Computed values

Compound	Space group	Case	expt.	Functional	Remark	Result
SrRuRhSi₂	No. 119	-	-	PET-MAD-S 1.6 (machine-learned potential)	-	incompressibility 78 GPa
TiPd₆Bi	No. 123	Ti_Bi (q = 0), 32-atom cell	-	r²SCAN	-	density of states within about 0.4 eV of the Fermi energy 0.438 states/eV per atom
CeAgSi₂	No. 63	(001) surface, 6.2 Å film	-	GGA-PBEsol	-	mean nearest-neighbour distance 2.553 angstrom; film thickness (nucleus to nucleus) 4.202 angstrom; smallest interatomic separation 2.326 angstrom
B2 NiMn	Pm-3m	Ge substituting for Mn, 1 in 16	-	SevenNet-l3i5 (machine-learned potential)	-	substitution energy E_sub -0.19 eV
Hf₃Rh₂In₃	No. 157	Zn_In, 1 in 18	-	GGA-PBEsol	-	substitution energy E_sub 0.28 eV
FePt₄Ni₄	No. 139	-	-	r²SCAN	-	heat of formation -0.20 eV atom⁻¹
TiAl3-type Pd3In	I4/mmm	-	-	optB86b-vdW	-	density of states within about 0.4 eV of the Fermi energy 0.572 states/eV per atom
HgGeSb₂	No. 122	(110) surface, 4.5 Å film	-	r²SCAN+SOC	-	electron affinity χ 4.45 eV
PbSn₂ZnSe₃S	No. 1	-	-	GGA-PBEsol	-	mixing energy relative to PbSn₂ZnS₄ and PbSn₂ZnSe₄ in the Cm structure 10.29 meV atom⁻¹
YCuOSe	No. 129	(100) surface, 7.7 Å film	bulk YCuOSe (P4/nmm): optical gap = 2.58 eV (polycrystal, bulk sample)	HSE	-	computed energy band gap 1.91 eV
AgCuNiSn	No. 11	V_Cu (q = 0), 32-atom cell, from the pure elements	-	PET-OMat-S (machine-learned potential)	-	E_form 0.03 eV
RuNi₇	No. 225	Pt_Ru, 1 in 4	-	SevenNet-0 (machine-learned potential)	-	substitution energy E_sub -0.60 eV
Ta2WMn	Fm-3m	(110) surface, 4.4 Å film	-	HSE	-	E_vac − EF 4.53 eV
AgCu₅	No. 38	-	-	MACE-MPA-0 (machine-learned potential)	-	incompressibility 120 GPa
MnAgAl2	P4/mmm	(110) surface, 9.8 Å film	-	MS-B86bl	-	maximum spin magnetic moment on a single atom 3.596 Bohr magnetons
beta-SeO₂	-	Ag_Se (site 2 of 2), 1 in 8	-	r²SCAN+rVV10	-	total spin magnetic moment of the cell 1 Bohr magnetons; maximum spin magnetic moment on a single atom 0.476 Bohr magnetons
Y₆GeTe₃Se₂	No. 12	(010) surface, 12.4 Å film	-	HSE12s	-	density of states within about 0.2 eV of the Fermi energy 0.517 states/eV per atom
Ti₅MnIr₆	No. 71	Pt_Ir (13-fold site), 1 in 12	-	vdW-DF-cx	-	substitution energy E_sub 0.00 eV
In₂AlAs₃	No. 186	(101̄0) surface, 10.9 Å film	-	HISS	-	electron affinity χ 3.80 eV
Ti₂Te	No. 139	V_Te (q = 0), 27-atom cell, Ti-rich	-	DFT-LDA	doubtful: it includes the strain energy of another functional's geometry	E_form 2.73 eV
Bi₃InSe₆	No. 8	Si_Bi (site 1 of 3), 1 in 9	-	r²SCAN-L	-	total spin magnetic moment of the cell 0.998 Bohr magnetons; maximum spin magnetic moment on a single atom 0.233 Bohr magnetons
Hf₆RuIn₂	No. 189	Ag_In, 1 in 6	-	r²SCAN	-	density of states within about 0.4 eV of the Fermi energy 0.988 states/eV per atom
La₄Pt	No. 87	-	-	HSE	-	density of states within about 0.4 eV of the Fermi energy 1.057 states/eV per atom
SrCu2O3	Cmmm	C substituting for O (6-fold site), 8.33% C	-	GGA-PBEsol	-	density of states within about 0.4 eV of the Fermi energy 0.428 states/eV per atom